Computed values

When Mg–Si–O glass (25.5 at.% Mg, 16.3 at.% Si and 58.2 at.% O) is calculated with DFT-r2SCAN (remark: a learned potential made the glass), the ΔEf is -2.927 eV atom⁻¹.

We ran DFT-r2SCAN on amorphous Fe65Si35 (remark: a learned potential made the glass) and found that its harmonic lattice specific heat CV at 100 K is 0.246 kJ/(kg K), its harmonic lattice specific heat CV at 150 K is 0.355 kJ/(kg K), its harmonic lattice specific heat CV at 200 K is 0.418 kJ/(kg K), its harmonic lattice specific heat CV at 250 K is 0.455 kJ/(kg K), its harmonic lattice specific heat CV at 300 K is 0.479 kJ/(kg K) and its harmonic lattice specific heat CV at 400 K is 0.504 kJ/(kg K).

We ran DFT-r2SCAN on Sn–Ge–In–O glass (24.4 at.% Sn, 6.4 at.% Ge, 3 at.% In and 66.2 at.% O) (remark: a learned potential made the glass) and found that its DC dielectric constant is 13.879.

When Si–Al–Ti–O glass (23.6 at.% Si, 5.5 at.% Al, 5.1 at.% Ti and 65.8 at.% O) is calculated with r2SCAN+rVV10 (remark: a learned potential made the glass), the harmonic lattice specific heat CV at 500 K is 0.945 kJ/(kg K) and the harmonic lattice specific heat CV at 600 K is 1.00 kJ/(kg K).

When amorphous Fe60Co20P20 is calculated with DFT-r2SCAN (remark: a learned potential made the glass; some cells are partly ordered; this method failed its lab check), the vibrational thermal conductivity at 300 K is 0.88 W/mK.

When a N_i center in HfO2 glass (mean value for the sites sampled) is calculated with DFT-r2SCAN (remark: the same calculation in HSE06 failed its lab check; a learned potential made the glass), the donor level (+/0) above Ev is 1.68 eV, the acceptor level (0/−) above Ev is 1.66 eV, the double acceptor level (−/2−) above Ev is 2.52 eV, the triple acceptor level (2−/3−) above Ev is 1.85 eV, the transition level (+/−) above Ev is 1.67 eV and the transition level (−/3−) above Ev is 2.18 eV.

We ran r2SCAN+rVV10 on Si–O–N glass (35.5 at.% Si, 51.6 at.% O and 12.9 at.% N) (remark: a learned potential made the glass; this method failed its lab check; its conductivities tend to be low) and found that its harmonic (Allen-Feldman) thermal conductivity at 600 K is 1.23 W/mK.

When a H_O center in ZrSiO4 glass (mean value for the sites sampled) is calculated with DFT-HSE06 (remark: this method failed its lab check; a learned potential made the glass), the acceptor level (0/−) above Ev is 4.54 eV and the acceptor level (0/−) below Ec is 1.03 eV.

When Si–Al–O–N glass (28.9 at.% Si, 5.9 at.% Al, 61.9 at.% O and 3.3 at.% N) is calculated with r2SCAN+rVV10 (remark: a learned potential made the glass), the dens. is 2.42 g/cm^3.

We ran DFT-HSE06 on an Al_i center in Al2O3 glass (remark: this method missed its lab check; a learned potential made the glass) and found that its std. dev. over sites, vertical level vs. VBM, +2 → +3 is 0.38 eV and its std. dev. over sites, vertical level vs. VBM, +1 → +2 is 0.32 eV.

When amorphous C50Si50 at 2.539 g/cm³ is calculated with r2SCAN+rVV10 (remark: a learned potential made the glass; the glass is under strong stress; this method failed its lab check; its conductivities tend to be low), the harmonic (Allen-Feldman) thermal conductivity at 100 K is 0.514 W/mK, the harmonic (Allen-Feldman) thermal conductivity at 150 K is 0.814 W/mK, the harmonic (Allen-Feldman) thermal conductivity at 200 K is 1.03 W/mK, the harmonic (Allen-Feldman) thermal conductivity at 250 K is 1.17 W/mK, the harmonic (Allen-Feldman) thermal conductivity at 400 K is 1.39 W/mK and the harmonic (Allen-Feldman) thermal conductivity at 500 K is 1.45 W/mK.

When amorphous Zr36Al26La26Ti12 oxide is calculated with r2SCAN+rVV10 (remark: a learned potential made the glass), the mean Born effective charge of aluminum is 2.90 e, the mean Born effective charge of lanthanum is 4.21 e, the mean Born effective charge of oxygen is -2.40 e, the mean Born effective charge of titanium is 4.48 e and the mean Born effective charge of zirconium is 4.88 e.